Computed values

With ωB97M-V//r²SCAN+rVV10, we obtain for the reaction O-H* + HfCp(NMe2)3 → O-Hf(C5H5)(NMe2)2* + HNMe2 (HfCp(NMe2)3 = (cyclopentadienyl)tris(dimethylamido)hafnium) at a full inhibitor layer of 1-hexyne (bound by BuCCH + OH* → C6H9* + H2O; 5.0 per nm²) on amorphous HfO2 with 6.7 OH/nm² (in-plane cell area 1.19 nm²) (remark: not checked against measurements; from a constrained structure, not a true saddle; one patch of a glass that a learned potential made) an apparent activation energy relative to the separated reactants of 6.75 eV, a barrier height measured from the adsorbed state of 7.71 eV and a transition-state destabilization by the inhibitor (positive if raised), inhibited minus uninhibited surface at their respective best sites of 8.56 eV. With transition-state theory on r²SCAN+rVV10, we obtain for H2O adsorbed on a full inhibitor layer of 1-hexyne (bound by BuCCH → C6H9* + ½ H2; 6.3 per nm²) on Ru (0001), bare (in-plane cell area 1.57 nm²) (remark: this method missed its lab check on layers' densities and losses) an Arrhenius activation energy for molecular desorption (250 °C) of 0.06 eV, a log₁₀ of the Arrhenius prefactor for desorption of the intact molecule, in s⁻¹, at 250 °C of 13.1, a log10(k_des/s⁻¹) for molecular desorption at 150 °C of 12.4, a log10(k_des/s⁻¹) for molecular desorption at 250 °C of 12.5, a log10(k_des/s⁻¹) for molecular desorption at 350 °C of 12.6 and a log10(k_des/s⁻¹) for molecular desorption at 450 °C of 12.6. Calculations on the reaction Ru(EtCp)2 → C14H17Ru* + H* (by C-H scission; Ru(EtCp)2 = bis(ethylcyclopentadienyl)ruthenium) at a full inhibitor layer of butylphosphonic acid (bound by BuPO3H2 → PC4H10O3* + ½ H2; 5.4 per nm²), less one molecule per cell, on Cu (111), bare (1.48 nm² periodic slab, gas held at 10 Pa) with transition-state theory on r²SCAN+rVV10 (remark: not checked against measurements; an unconfirmed saddle; the inhibitors move aside, over an unknown barrier; the reference layer relaxed to a lower form; with estimated vibrations) yield a log10(k/s⁻¹) from the adsorbed state at 250 °C of -10.5. With r²SCAN+rVV10, we obtain for H2 adsorbed on a full inhibitor layer of CF3COOH (bound by CF3COOH → C2OF3* + O* + ½ H2; 3.4 per nm²) on W (110), bare (in-plane cell area 1.48 nm²) (remark: this method missed its lab check on layers' densities and losses) an energy change on adsorption of the intact molecule (negative if bound) of -0.14 eV. Calculations on MoF6 adsorbed on hydroxylated wz-ZnO(0001) slab with a bridging OH surface density of 5.6 nm⁻² (in-plane cell area 1.08 nm²) with transition-state theory on r²SCAN+rVV10 (remark: not checked against measurements; includes a rearrangement of the surface; the polar slab has an unscreened field) yield an Arrhenius activation energy for molecular desorption (250 °C) of 3.20 eV, a log₁₀ of the Arrhenius prefactor for desorption of the intact molecule, in s⁻¹, at 250 °C of 17.4, a log10(k_des/s⁻¹) for molecular desorption at 150 °C of -20.7, a log10(k_des/s⁻¹) for molecular desorption at 250 °C of -13.4, a log10(k_des/s⁻¹) for molecular desorption at 350 °C of -8.5 and a log10(k_des/s⁻¹) for molecular desorption at 450 °C of -4.9. With r²SCAN+rVV10, we obtain for MoCl5 adsorbed on a full inhibitor layer of acetic acid (bound by AcOH + OH* → C2H3O2* + H2O; 3.4 per nm²), less one molecule per cell, on OH-terminated a-WO3 (4.1 OH/nm²) as a model for tungsten native oxide (in-plane cell area 1.46 nm²) (remark: not checked against measurements; one patch of a glass that a learned potential made) an energy change on adsorption of the intact molecule (negative if bound) of -1.09 eV. Calculations on the reaction [C6H6N]* + WOCl4 → Cl* + [C6H6N]WOCl3 at a full inhibitor layer of aniline (bound by aniline → C6H6N* + ½ H2; 4.5 per nm²) on clean TiN (100) facet (1.78 nm² periodic slab, gas held at 10 Pa) with transition-state theory on r²SCAN+rVV10 (remark: not checked against measurements; from a constrained structure, not a true saddle; in the adsorbed product the ligand only bridges to the surface; other bonds change too; the adsorbed precursor is ionized, so this holds only at about one per cell; the top may be a constrained point on the way into the layer; with estimated vibrations) yield a log10(net TOF / s⁻¹) at 250 °C, without competing reactions of -8.0, a log10(net TOF / s⁻¹) at 400 °C, without competing reactions of -6.6 and a log10(net TOF / s⁻¹) at 550 °C, without competing reactions of -5.7. With transition-state theory on optB88-vdW//r²SCAN+rVV10, we obtain for the reaction O-H* + Mo(C6H6)2 → O-Mo(C6H6)(C6H6·H)* on OH-terminated a-MoO3 (4.1 OH/nm²) as a model for molybdenum native oxide (1.46 nm² periodic slab, gas held at 10 Pa) (remark: r2SCAN+rVV10 missed its lab check on sticking probabilities; a higher saddle may lie on the way; a lower path may exist; a structure isn't fully relaxed; an unconfirmed saddle; an upper limit; one patch of a glass that a learned potential made; the product can fall back, so it assumes a further step that takes 1 s; with estimated vibrations) a log10(net TOF / s⁻¹) at 150 °C, without competing reactions of -2.3, a log10(net TOF / s⁻¹) at 250 °C, without competing reactions of -1.7, a log10(net TOF / s⁻¹) at 350 °C, without competing reactions of -1.3 and a log10(net TOF / s⁻¹) at 450 °C, without competing reactions of -0.9.